First-principles data

* (10-10) TlScMo2O8 surface (#164), top layer O (out of MoO2), then MoO (out of MoO2) and 2 O: DFT-r2SCAN change in distance of the outermost O atoms from the slab midplane on relaxation -0.12 Å
* (10-11) Au2NbVS4 surface (#187), top layer S, then Au, S and S: DFT-r2SCAN E_vac − EF 5.65 eV
* (110) CaZnO2 surface (#33), top layer ZnO, then ZnO and, on the other side, top layer O, then Zn, O and Ca: DFT-r2SCAN mean E_surf 1.05 J m⁻², energy of occupied surface states above the valence band maximum 0.30 eV, average of the principal surface stresses (mean of both faces, tension positive) -0.1 N/m
* olivine-type Mg2SiS4 (Pnma), Al on Mg's site, site 4a at 0 0 0, in the growth that favours it most: r²SCAN with HSE06 band edges (remark: further charges may be stable) defect formation energy ΔHD,q (q = +1, EF = EV) -1.70 eV, defect formation energy ΔHD,q (q = -1, EF = EV) 6.17 eV